Computed values

With PBE+D3(BJ), we obtain for rhombohedral ordered In₀.₅Ga₀.₅As₀.₇₅Sb₀.₂₅ (space group R3m) (remark: doubtful: it includes the strain energy of another functional's geometry) an E_form of -0.2 eV/atom.
With HSE06@PBE, we obtain for N at the O position (next to 3 Ga) in monoclinic GaAlO₃ (space group Cm) (16.7% N doping) a calculated E_LUMO − E_HOMO of 1.774 eV, a total spin magnetic moment of the cell of 1 μ_B and a maximum spin magnetic moment on a single atom of 0.294 μ_B.